{"compound": "Ta5Nb4Pd", "space_group": "P4/mmm", "method": "HSE06", "density of states N(E) averaged over approximately E_F ± 0.2 eV [states/eV per atom]": 0.902}
{"compound": "GaAl6As6Sb", "space_group": "R3m", "system": "V_Al⁰ (site 5 of 6), 42-atom simulation cell", "method": "r²SCAN", "mean radial displacement of the defect's first coordination shell (positive outward) [angstrom]": -0.067, "maximum host-atom displacement [angstrom]": 0.137}
{"compound": "K2MnH6", "space_group": "Fm-3m", "system": "(110) surface, 8.6 Å film", "method": "HSE06", "total magnetic moment per atom [Bohr magnetons per atom]": 0.33}
{"compound": "BaAgSF", "space_group": "P4/nmm", "system": "(100) surface, 4.2 Å film", "method": "HISS", "ionization potential (IP) [eV]": 5.08}
{"compound": "BaTiS4", "space_group": "C2/c", "system": "(0 0 1) face, 8.3 Å thick film", "method": "HSE06", "γ_surf [J m-2]": 0.27}
{"compound": "Na2BeGeSe4", "space_group": "I-4", "system": "Bi_Ge, 1 of 4 replaced", "method": "GGA-PBEsol", "M_tot per cell [Bohr magnetons]": 0.926, "maximum local spin moment [Bohr magnetons]": 0.098}
{"compound": "CoAuSn4", "space_group": "R-3m", "system": "(11-20) face, 13.4 Å thick film", "method": "HSEsol", "E_vac − E_F [eV]": 4.48}
{"compound": "CaSnO3", "space_group": "Pnma", "system": "(100) surface, 8.5 Å film", "method": "r²SCAN", "calculated electronic band gap [eV]": 2.13, "observed": "bulk CaSnO3 (orthorhombic perovskite, Pnma): band gap 4.4 eV"}
{"compound": "Ti2ZnAl3", "space_group": "Cmmm", "method": "PBEsol+DMFT", "calculated electronic band gap [eV]": 0.00}
{"compound": "Rb3AuSn4", "space_group": "Pmmn", "system": "(1 0 0) face, 7.1 Å thick film", "method": "HSE06", "calculated electronic band gap [eV]": 1.31}
{"compound": "Fe8Co2Si", "space_group": "C2/m", "method": "PET-OMat-S (machine-learned potential)", "formation energy from the elements [eV per atom]": -0.10}
{"compound": "wurtzite-stannite MgCu2SiSe4", "system": "Bi_Si, 1 of 4 replaced", "method": "PET-OMat-S (machine-learned potential)", "energy of substitution [eV]": 1.25}